Computed values

crystal & space group & method & remark & energy of mixing ΔE_mix (reference states: CdSnHg2Te4 and CdSnHg2S4, both in space group P4/mmm) [meV/atom] \\
\hline
Cd2Sn2Hg4Te7S & I4/mmm & DFT (PBE) & doubtful: the cell and its end members may not have kept one structure & 19.22 \\